We ran CCSD(T)//ωB97X-D3(BJ) on gaseous GeH2(tBu) (name: (tert-butyl)dihydridogermanium) (remark: not checked against measurements) and found that its IP_vert is 7.82 eV, its adiabatic ionization energy (AIE) is 7.03 eV, its vertical electron affinity (VEA) is 0.97 eV, its AEA is 1.60 eV and its vertical detachment energy (VDE) of the anion is 2.10 eV.